First-principles data

Calculations on the etch step (*O)SiF3 + HCl(g) + H2O(g) → *OH + H2O(g) + SiClF3(g) (HCl breaking the last Si-O back bond, with H2O as the proton's relay; once the site has reacted with 2 HF) on amorphous SiO2 with 4.1 OH per nm² (at a site where one Si atom starts bonded to F at 1.56, F at 1.57, F at 1.57, O at 1.60 Å, 1.45 nm² cell) with RPBE//r²SCAN+rVV10 (remark: not checked against measurements; a proton is already shared or passed in the adsorbed state; one patch of a glass that a learned potential made; one site of one small amorphous model; the surface is metastable, as it has a lower form) yield an E_coads of both molecules before reaction (negative if bound) of -0.09 eV.